Calculated properties

compound, symmetry, system, theory, remark, surface energy [J/m²]
rutile GeO2 (100) surface, -, thickness t = 8.9 Å, LAK, doubtful: it includes the strain energy of another functional's geometry, 1.19
θ-TaN (11-20) surface, No. 187, thickness t = 7.4 Å, PET-OMat-S (machine-learned potential), -, 2.61
matlockite PbFCl, P4/nmm, "(100) surface, 4.0 Å film", PBE, -, 0.17
ordered Ga0.5Al0.5N (11-20) surface, No. 156, thickness t = 7.9 Å, LDA, doubtful: it includes the strain energy of another functional's geometry, 2.36